DFT results

transition-state theory on rev-vdW-DF2//r²SCAN+rVV10 predicts that the etch step (*O)Si(OH)3 + H2O(g) + H2O(g) → *OH + H2O(g) + Si(OH)4(g) (H2O breaking the last Si-O back bond, with a second H2O as the proton's relay; once the site has reacted with 1 H2O) on amorphous SiO2 with a surface OH concentration of 4.1 × 10¹⁴ cm⁻² (four-coordinate silicon site, initial bond distances to oxygen 1.61, 1.62, 1.63 and 1.64 Å, 1.45 nm² cell) (remark: r2SCAN+rVV10 missed its lab check on barriers; a higher saddle may lie on the way; one patch of a glass that a learned potential made; one site of one small amorphous model; the products lie above the transition state; the surface is metastable, as it has a lower form) has a log10 of the rate constant (s⁻¹) from the adsorbed state at 25 °C of -17.0, a log10 of the rate constant (s⁻¹) from the adsorbed state at 250 °C of -4.9 and a log10 of the rate constant (s⁻¹) from the adsorbed state at 600 °C of 1.5.